Calculated properties

With r²SCAN, we obtain for tetragonal CdCuO2 (space group #122) a mass density of 6.298 g/cc, a mean nearest-neighbor separation of 2.016 Å, a lattice constant a of 4.738 Å, a cell length c of 9.768 Å and a mean Cu-site bond distance (CN = 4) of 1.950 Å.
With HSE, we obtain for monoclinic LiBi2NbO6 (space group #14) a mass density of 7.974 g/cc, a mean nearest-neighbor separation of 2.046 Å, a lattice constant a of 5.520 Å, a lattice parameter b of 5.953 Å, a cell length c of 9.441 Å and a conventional-cell β of 124.5 °.
With r²SCAN, we obtain for rhombohedral VZrCN (space group #160) a mass density of 6.555 g/cc, a mean nearest-neighbor separation of 2.162 Å, a lattice constant a of 3.119 Å and a mean Zr-site bond distance (CN = 6) of 2.265 Å.
Calculations on tetragonal BeAu2GeO4 (space group #82) with r²SCAN yield a mass density of 9.330 g/cc, a mean nearest-neighbor separation of 1.851 Å, a lattice constant a of 4.944 Å, a cell length c of 7.857 Å and a mean Au-site bond distance (CN = 4) of 2.428 Å.
Calculations on La2Ga2ZnCd (space group P-3m1) with r²SCAN yield a mass density of 6.693 g/cc, a mean nearest-neighbor separation of 2.880 Å, a lattice constant a of 4.613 Å, a cell length c of 16.02 Å and a mean Ga-site bond distance (CN = 3) of 2.664 Å.
With r²SCAN, we obtain for monoclinic Zr2V2Ge3 (space group #12) a mass density of 7.001 g/cc, a mean nearest-neighbor separation of 2.588 Å, a lattice constant a of 10.31 Å, a lattice parameter b of 3.627 Å, a cell length c of 6.900 Å and a conventional-cell β of 112.6 °.
Calculations on rhombohedral InGa3As3P (space group #160) with r²SCAN yield a mass density of 5.119 g/cc, a mean nearest-neighbor separation of 2.439 Å, a lattice constant a of 4.050 Å, a cell length c of 39.72 Å and a mean P-site bond distance (CN = 4) of 2.474 Å.
With r²SCAN, we obtain for orthorhombic SnGa2GeP4 (space group #42) a mass density of 4.413 g/cc, a mean nearest-neighbor separation of 2.384 Å, a lattice constant a of 7.687 Å, a lattice parameter b of 9.074 Å, a cell length c of 9.811 Å and a mean Ga-site bond distance (CN = 4) of 2.430 Å.
With r²SCAN, we obtain for tetragonal Au2Ag2Ga (space group #127) ([110] axis strained uniaxially by -3%) a mass density of 12.19 g/cc, a mean nearest-neighbor separation of 2.633 Å, a min. Au–1NN distance of 2.513 Å and an average Poisson strain of 1.309 %.
With r²SCAN, we obtain for cubic KZnCl3 (space group #221) a mass density of 2.973 g/cc, a mean nearest-neighbor separation of 2.654 Å, a lattice constant a of 4.902 Å and a mean Zn-site bond distance (CN = 6) of 2.451 Å.
Calculations on orthorhombic MnFe2SiGe (space group #25) with r²SCAN yield a mass density of 6.665 g/cc, a mean nearest-neighbor separation of 2.406 Å, a lattice constant a of 3.977 Å, a lattice parameter b of 10.21 Å and a cell length c of 6.559 Å.
Calculations on rhombohedral Pb3ZnTe4 (space group #166) with r²SCAN yield a mass density of 7.814 g/cc, a mean nearest-neighbor separation of 3.135 Å, a lattice constant a of 4.461 Å, a cell length c of 44.29 Å and a mean Zn-site bond distance (CN = 6) of 2.979 Å.